First-principles data

* calcium molybdenum nitride (Ca₂MoN₃) (space group P-1), (001) face, film thickness 11.8 Å: HSE06 hybrid DFT calculated Eg 2.3 eV
* trigonal Na₃InCl₆, (0001) face, film thickness 12.4 Å: HSE06 hybrid DFT calculated Eg 5.4 eV
* EuZnSbF, film, in (100) orientation,, ~8 Å thick: HSE06 hybrid DFT calculated Eg 1.0 eV
* GaAl7Sb8 (space group Pmm2): r²SCAN50 calculated Eg 3.4 eV